First-principles data

The (110) surface of ZnCo4 in I4/m, No. 87 (11.8 Å film) was studied in DFT-HSE06 (remark: doubtful: the run may have ended in a false, metastable or unconverged electronic or spin state), where its work function equals 3.76 eV. The (010) surface of SnAg2Se3 in Imm2, No. 44 (6.3 Å film) was studied in DFT-PBEsol, where its electron affinity equals 5.04 eV. Within DFT-PBEsol, a neutral Li vacancy in CrLi2F6 in P4_2/mnm, No. 136 (36-atom cell) is found to have a mean outward shift of the defect site's first shell of neighbours of 0.079 Å and a largest shift of a host atom of 0.139 Å. The (100) surface of Ni8PtCo4 in C2/m, No. 12 (11.7 Å film) was studied in HSE12s (remark: doubtful: the cells may be in different spin or electronic states, so their differences needn't come from the stated change), where its net magnetic moment equals 1.30 μB per atom. CsYbI3 in Pnma was studied in DFT-r2SCAN, where its calculated widest gap near the Fermi level equals 1.369 eV and its calculated gap between filled and empty levels equals 1.369 eV. Within rVV10, a neutral Ti vacancy in TiP2S6 in R3 (36-atom cell) (remark: doubtful: the moment doesn't fit the electron count, so bands are partly filled on this k-mesh) is found to have a net spin moment of the cell of 3.509 μB and a largest spin moment on one atom of 0.213 μB. Within DFT-PBEsol, Au5Ag3Li3 in Cm, No. 8 is found to have a formation energy of -0.30 eV per atom. Within DFT-PBEsol, a Cl dopant on a S site (site 1 of 2) in Zn5S2SeTe2 in Cm, No. 8 (1 in 6) is found to have a substitution energy of 1.44 eV.